First-principles data

* a Ga vacancy with added 2 H near the interface of amorphous SiO2 on amorphous InGaZnO4 (model 2), 2.4 Å into the amorphous InGaZnO4 from interface 1: HSE06 hybrid DFT (remark: one site in one model; a metastable level; includes a wider rearrangement of the stack; this method missed its lab check) (0/-1) charge transition level above the a-InGaZnO4 VBM 0.70 eV
* V_O + NH complex near the a-Al2O3/a-InGaZnO4 interface, 5.1 Å into the a-Al2O3 from interface 1: HISS (remark: one site in one model; a metastable level in HSE06; the passivant doesn't stay bonded at the defect; the same calculation in HSE06 missed its lab check) (+2/+1) charge transition level above the a-InGaZnO4 VBM 2.13 eV, (+1/0) charge transition level above the a-InGaZnO4 VBM 1.13 eV
* vacant O site near the boundary between non-crystalline HfO2 and non-crystalline InGaZnO4, 2.4 Å from interface 1 in a-InGaZnO4, coordinated by 1 Ga, 2 In and 1 Zn: HISS (remark: one site in one model; a metastable level in HSE06; the glass itself may hold the carrier; includes a wider rearrangement of the stack; the same calculation in HSE06 missed its lab check) (+1/0) charge transition level above the a-InGaZnO4 VBM 2.94 eV